{"formula": "Fe3Ir8", "sg": "C2/m", "xc": "r²SCAN", "bulk modulus [GPa]": 303}